DFT results

Q: What does r2SCAN meta-GGA give for InAl3As4 in P3m1?
A: The lowest zone-center optical phonon frequency (negative if imaginary) is 46.16 1/cm, the isotropic average of the lattice thermal conductivity tensor at room temperature is 28.17 W/m-K, the lattice thermal conductivity perpendicular to the c axis at room temperature is 34.76 W/m-K, the κ_L,c(300 K) is 15.00 W/m-K and the orientation-averaged phonon thermal conductivity at room temperature for isotopically pure material is 28.20 W/m-K.

Task: estimate the r2SCAN meta-GGA result for NbCuB in P-62m.
Answer: density of states within about 0.2 eV of the Fermi energy 0.454 states/eV per atom

Task: estimate the vdW-DF3-opt2 result for Ir2ZnAl in P4/mmm (remark: without LO-TO splitting).
Answer: highest Γ-point phonon frequency 364 1/cm

Q: What does DFT (PBEsol) give for InAu2AsS4 in P1 (at p = 4 GPa)?
A: The average volume per atom is 20 Å3/atom.

Task: estimate the DFT (PBEsol) result for ordered In0.6Ga0.4Sb in Cm.
Answer: average volume per atom 32 Å3/atom

Q: What does r2SCAN-L give for HfPt8 in I4/mmm?
A: The formation enthalpy is -0.5 eV/atom.

Q: What does DFT-LDA give for Cd3SSeTe in P3m1?
A: The density of states within about 0.2 eV of the Fermi energy is 0.220 states/eV per atom.

Q: What does rev-vdW-DF2 give for AuPS2 in Pm ((100)-plane biaxial strain: +1%)?
A: The average volume per atom is 22 Å3/atom.

Task: estimate the PET-OMAD-S (machine-learned potential) result for TiHfAu in P-3m1.
Answer: lowest zone-center optical phonon frequency (negative if imaginary) 52.96 1/cm

Q: What does r2SCAN meta-GGA give for zinc-blende AlP in F-43m (+3.6% uniaxial strain along [111])?
A: The energy difference ΔE with respect to the unstrained lattice is 13.06 meV per atom and the tension-positive uniaxial stress is 5.654 GPa.

Task: estimate the PBE0 result for stannite Cu2CdSnS4 in I-42m (-1.2% uniaxial strain along [001]).
Answer: average volume per atom 21 Å3/atom

Q: What does r2SCAN meta-GGA give for TaRuNiCu in Pmmm ((001)-plane biaxial strain: -0.8%)?
A: The maximum first-shell Cu–neighbour separation r_max is 2.746 Å and the strain perpendicular to the (001) plane is 0.767 %.

Q: What does DFT (PBEsol) give for VNbC in R3m?
A: The (ρλ)_ab is 10.42 10⁻¹⁶ Ω m² and the ρ × λ parallel to the c axis is 9.209 10⁻¹⁶ Ω m².

Task: estimate the PET-OMAD-S (machine-learned potential) result for GaAlIn2PAs3 in Pmm2.
Answer: formation enthalpy -0.3 eV/atom

Task: estimate the DFT-LDA result for MgZnIn in F-43m (at the lattice parameters of MgAuIn).
Answer: calculated E_g 0.0 eV

Q: What does HSE12s give for VCrB2 in Amm2 (at p = 5 GPa) (remark: without LO-TO splitting)?
A: The highest Γ-point phonon frequency is 824 1/cm.